Simulation summary

- tetragonal Ca3MgCu2 [P4/mmm], (100)-plane biaxial strain: +1%, cell clamped out of plane: GGA-PBEsol (remark: without LO-TO splitting) highest zone-center phonon 202 cm⁻¹
- HgSnSe [Cmme], -2% biaxial strain in the (001) plane: rVV10 (remark: without LO-TO splitting) highest zone-center phonon 129 cm⁻¹
- LaNi3Cu2 [P6/mmm]: MACE-MPA-0 (machine-learned potential) formation energy -0.26 eV per atom; vs experimental value: formation enthalpy = -128.3 kJ/mol (298 K)
- cubic TiRuFeGe [F-43m]: GGA-PBEsol longitudinal speed of sound in a polycrystal 6.649 km/s, transverse speed of sound in a polycrystal 3.642 km/s, elastic Debye temperature 518.0 K
- tetragonal SrMgZn [P4/nmm]: PET-OMat-S (machine-learned potential) (remark: without LO-TO splitting) highest zone-center phonon 215 cm⁻¹
- hexagonal Au2Ag3In [P-6m2]: HSE06 hybrid DFT volume 18.6 Å³ per atom
- monoclinic Fr2K3Cl5 [C2/m]: r2SCAN meta-GGA (remark: doubtful) hole mass (harmonic mean over directions) 2.104 m_e
- orthorhombic NbPd [Pmma], same cell size and shape as VPd: r2SCAN meta-GGA (remark: without LO-TO splitting) highest zone-center phonon 302 cm⁻¹
- tetragonal MgCdSi2P4 [I-4], biaxial ε_∥ = -2.4%, (001) plane: PET-MAD-S 1.6 (machine-learned potential) (remark: without LO-TO splitting) highest zone-center phonon 479 cm⁻¹
- orthorhombic TiSi3C4 [Pmm2], biaxial ε_∥ = -0.5%, (001) plane: r2SCAN+D3(BJ)-ATM lowest optical phonon at the zone centre (negative if imaginary) 200.2 cm⁻¹, mean electronic relative permittivity 9.142, long-wavelength refractive index (mean over directions) 3.024
- cubic Mn6InGaC2 [Fm-3m], uniaxial strain ε = +2% along [001]: HISS calculated band gap 0.00 eV
- rhombohedral In4BPSb4 [R3m]: r2SCAN meta-GGA elastic constant C44 23.59 GPa, Poisson's ratio (Hill average) 0.293, Vickers hardness (empirical estimate) 3.736 GPa, longitudinal speed of sound in a polycrystal 3.921 km/s, transverse speed of sound in a polycrystal 2.122 km/s, elastic Debye temperature 227.2 K